compound; space group; method; remark; magnetic moment [μB/atom]
monoclinic Cu₂NiSnS₄; C2, monoclinic; r2SCAN; -; 0.00
Tl2Hg3Se4; C2/c; r2SCAN; -; 0.00
layered perovskite Li₂SrTa₂O₇; I4/mmm, tetragonal; r2SCAN+rVV10; -; 0.00
monoclinic Fe₂RuSi₂; C2/m, monoclinic; PBE; -; 0.41
tetragonal Hf₅VTe₂; I4/mcm, tetragonal; r2SCAN+rVV10; -; 0.00
orthorhombic Cu₃TaTe₂Se₂; Cmm2, orthorhombic; r2SCAN+rVV10; -; 0.00
hexagonal CsPbSb; P6₃mc, hexagonal; r2SCAN+rVV10; -; 0.00
CeAgSi2; Cmcm; PBE; -; 0.12
RbScCr4Te8; C2/m; r2SCAN; the magnetic order is undecided; 0.00
PbBrF; P4/nmm; optB86b-vdW; -; 0.00
orthorhombic BaAl₂O₄; Ama2, orthorhombic; r2SCAN; -; 0.00
tetragonal BaNi₂Sb₄; I4/mmm, tetragonal; r2SCAN; -; 0.00
Na6OsO6; R-3; r2SCAN; -; 0.00
rutile TiO₂; -; r2SCANh; -; 0.00
Pt2SeS; P-4m2; r2SCAN; -; 0.00
tetragonal Zn₂FeO₃; I4̄m2, tetragonal; r2SCAN+U; -; 0.00